Compound  Space group  Theory  ΔEf [eV/atom]
tetragonal Y₉Mg₅Rh₄  P4/mmm, no. 123  r2SCAN  -0.5
monoclinic CoNi₂  Cm, no. 8  r2SCAN  0.0
orthorhombic bismuth tetrathiophosphate (BiPS₄)  Ibca, no. 73  r2SCAN+rVV10  -0.4
monoclinic CsRbNaCl₃  P2₁/m, no. 11  r2SCAN+rVV10  -2.2
monoclinic La₆C₂NCl₃  C2/m, no. 12  r2SCAN  -1.5
triclinic C₁₂H₈Cl₅NO  P1̄, no. 2  r2SCAN+rVV10  -0.2
triclinic Bi₆CdS₈I₄  P1̄, no. 2  r2SCAN+rVV10  -0.5
CeIrSi3  I4mm  r2SCAN  -0.9
monoclinic CaCuGe₂O₆  P2₁/c, no. 14  r2SCAN+U  -2.0
tetragonal Sr₅AgGa₂  I4/mcm, no. 140  r2SCAN  -0.3
Y6Zn5Si  Cmmm  r2SCAN  -0.4
tetragonal ZrFePH  P4/nmm, no. 129  r2SCAN  -0.8
Rb2KCeCl6  P21/c  r2SCAN+U  -2.5
orthorhombic CaYPt  Pnma, no. 62  r2SCAN  -0.9
orthorhombic La₂Rh₄Bi₃  Cmce, no. 64  r2SCAN  -0.6
cubic ScNbRu₂  Fm3̄m, no. 225  r2SCAN  -0.6
ScPt5Ga  P4/mmm  r2SCAN  -0.9
tetragonal ScNb₄Mn₅  P4/mmm, no. 123  r2SCAN  0.0
orthorhombic ordered CsPbI₀.₅Cl₂.₅  Amm2, no. 38  r2SCAN+rVV10  -1.7
VAl10  Fd-3m  r2SCAN  -0.1
tetragonal La₂Rh₃IrP₄  P4̄m2, no. 115  r2SCAN  -1.2
tetragonal Ba₂CaCu₂CdO₆  P4/mmm, no. 123  r2SCAN  -1.9
LaPdAl3  Pnma  r2SCAN  -0.7
Ba3Pt2As4  C2/m  r2SCAN+rVV10  -1.1
monoclinic La₆Au₂ON  P2₁/c, no. 14  r2SCAN+rVV10  -1.3
rhombohedral SrAgZn₂  R3m, no. 160  r2SCAN  -0.2
monoclinic Ca₃Mg₂In₄  C2/m, no. 12  r2SCAN  -0.5
CaAg5Al2  Immm  r2SCAN  -0.1
trigonal Ba₃AmTa₂O₉  P3̄m1, no. 164  r2SCAN  -3.2
hexagonal hafnium disilicide (HfSi₂)  P6₂22, no. 180  r2SCAN  -0.5
tetragonal IrPtGa₂  P4/mmm, no. 123  r2SCAN  -0.5
tetragonal WIr₂Zn  P4/mmm, no. 123  r2SCAN  -0.3